First-principles data

## beta-Si3N4, O on the N site (O_N), at the N site with 3 Si neighbors (average distance 1.73 Å), spin moment 0 μB in the +1 charge state and 1 μB in the 0 charge state
DD-r2SCAN results
remark: one charge is never the lowest (negative U); one vibration describes it poorly; from an extrapolated curve; such barriers missed their lab check, and real ones can be far lower
electron capture barrier E_b (classical, CCD, initial charge state q = +1): 0.15 eV
nonradiative electron capture barrier in the Marcus approximation, charge state +1 before capture: 0.03 eV
activation barrier for capture of a hole at charge 0, Marcus model: 0.25 eV

## step in which adsorbed MoOCl4 and adsorbed SiI3 react to give adsorbed MoOCl3 and adsorbed SiClI3 on Si-terminated tetragonal MoSi2(112)
r2SCAN+rVV10//rev-vdW-DF2 results
remark: this method puts whole depositions too far uphill; the surface itself rearranges; an adsorbate has partly split
energy of reaction with all species adsorbed separately: -0.91 eV

## dissociation of adsorbed HCO into adsorbed CO and adsorbed H on the Ru/Si-terminated (110) surface of CsCl-type RuSi
optB88-vdW//rev-vdW-DF2 results
remark: not checked against measurements
energy of reaction with all species adsorbed separately: -0.93 eV

## elementary step HF* → F* + H* on C/Mo(110) (C precoverage 11.6 nm⁻²), 1.12 nm² surface supercell
rev-vdW-DF2 results
remark: not checked against measurements; the surface itself rearranges; the layer rearranges into a lower form than its reference; an adsorbed state may be short-lived; the layer has a lower arrangement that the search missed; the search may have missed a lower arrangement of the layer; may include a further rebuilding of the surface
energy of reaction with all species adsorbed separately: -1.76 eV

## H-terminated GaN(0001) apart from the reaction site, reaction Al(CH3)3(g) + NH2* → NH(Al(CH3)2)* + CH4(g) (exchange with a surface group; the two bonds swap partners) at a surface Ga atom, 75% H coverage of the top-layer atoms, H bonded to a neighbouring Ga, lateral cell area 1.05 nm²
ωB97M-V//r2SCAN+rVV10 results
remark: not checked against measurements; other bonds change too; the surface rearranged as it relaxed
energy change on going from the separated reactants to the separated products: -1.89 eV
product-complex energy relative to the separated reactants (products adsorbed, not yet desorbed): -2.03 eV
E_des of the gaseous product: 0.13 eV

## H/Si(110) (1 H on each first-layer Si), reaction Si-H* + Si2H6 → Si-SiH3* + SiH4, 1.25 nm² surface unit cell
ωB97M-V//r2SCAN+rVV10 with a CCSD(T) cluster correction results
remark: not checked against measurements
final-state energy with products adsorbed, relative to reactants at infinite separation: -0.45 eV
ΔE_r for non-interacting reactants going to non-interacting products: -0.26 eV
product desorption energy: 0.19 eV

## VP4 (C2/c)
rev-vdW-DF2 results
maximum phonon frequency without LO-TO splitting: 482 cm^-1
zero-point vibrational energy (ZPVE): 0.057 eV per atom
lattice vibrational entropy at T = 298 K per mol of formula units: 97.6 J/(mol K)

## an isolated pair of neutral O and Ge atoms, lowest electronic state found, classical scattering by the repulsive part of the potential, by centre-of-mass energy
scalar-relativistic Hartree-Fock results
remark: not checked against measurements
momentum transfer cross-section σ_mt at a collision energy of 100 eV: 2.46 Å²
momentum transfer cross-section σ_mt at a collision energy of 300 eV: 1.41 Å²
momentum transfer cross-section σ_mt at a collision energy of 1000 eV: 0.659 Å²
momentum transfer cross-section σ_mt at a collision energy of 3000 eV: 0.296 Å²

## cubic TiN (Fm-3m, cubic), V_Ti–Ar complex, 6 N and 12 Ti around Ar, counting the energy to form the vacancy, Ar dissolved from its own gas, removed Ti placed in a pure Ti reservoir
r2SCAN+rVV10 on rescaled r2SCAN geometries results
remark: not checked against measurements
solution energy E_sol excluding zero-point energy: 11.22 eV
energy of solution corrected for zero-point vibrations using r2SCAN frequencies: 11.28 eV

## hydroxylated β-Ga2O3(010) (5.8 terminal OH/nm², 5.8 bridging OH/nm²), band of the bend of OH bonded to two Ga (the highest in wavenumber of 6 such; 2 modes per cell), 1.4 nm² supercell
r2SCAN+rVV10 results
remark: not checked against measurements; noisy force constants
integrated IR absorption intensity per cell, polarised along the surface normal: 0.1 km/mol

## TiCl4 adsorbed on Si/Ti-terminated C54-TiSi2(131) (axes a < b < c)
optB88-vdW//rev-vdW-DF2 results
remark: the same calculation in rev-vdW-DF2 missed its lab check on binding energies
harmonic-oscillator adsorption free energy at 10 Pa, 200 °C: -1.91 eV
harmonic-oscillator adsorption free energy at 10 Pa, 300 °C: -1.64 eV
harmonic-oscillator adsorption free energy at 10 Pa, 400 °C: -1.38 eV

## CH3CHCH2* → CH3CHCH* + H* on Ir(111)
optB88-vdW//rev-vdW-DF2 results
remark: the same calculation in rev-vdW-DF2 missed its lab check
forward barrier E_a,fwd, referenced to the adsorbed reactant: 0.37 eV
E_TS relative to the gas-phase reactant: -0.97 eV